Calculated properties

AlAs2B3N2 [P3m1], lattice parameters set to AlB3N2P2 values by PBE -> computed energy band gap 0.00 eV
AlGaIn2S6 [P-6m2], pressure: 0.5 GPa by HSE06@PBE -> computed energy band gap 1.07 eV